First-principles data

Q: What does HSE06 hybrid DFT give for 211 MAX phase vanadium aluminum carbide (-3% strain along the [112̄0] axis, no transverse cell relaxation)?
A: The calculated bandgap energy is 0.00 eV.
Experimentally, unstrained V2AlC (MAX phase, P63/mmc) has a band gap of 0 eV (a metal, no gap).

Q: What does DFT (PBEsol) give for ordered Mg₀.₅Hg₀.₂₅Zn₀.₂₅Te₀.₂₅S₀.₇₅ (Cm, #8)?
A: The electron effective mass m* is 0.16 mₑ.

Q: What does PBEsol+SOC give for Mg2TeH2 (I4/mmm)?
A: The N(E) within ~0.2 eV of E_F is 0.129 states/eV per atom.

Task: estimate the MACE-MPA-0 (machine-learned potential) result for Al5 Ta1 Ti2 (Pmm2, #25).
Answer: min. optical phonon freq. at Γ (imag. as negative) 124.0 cm-1

Q: What does DFT-LDA give for Ag1 Cu2 Rh1 (Pmm2, #25)?
A: The N(E) within ~0.2 eV of E_F is 0.757 states/eV per atom and the Fermi velocity averaged over the Fermi surface is 3.486 10⁵ m/s.

Q: What does HSE06 hybrid DFT give for magnesium orthovanadate (Cmce, #64) (under biaxial strain of +1% in the (001) plane)?
A: The atomic volume is 11.1 Å³/atom.

Task: estimate the HSE06 hybrid DFT result for Au2 Mg2 Y1 (I4/mmm, #139).
Answer: N(E) within ~0.2 eV of E_F 0.419 states/eV per atom

Q: What does r2SCAN+rVV10 give for As1 Cd1 Sb1 Sn1 (Cc, #9) (remark: doubtful: it includes the strain energy of another functional's geometry)?
A: The E_form is -0.11 eV per atom.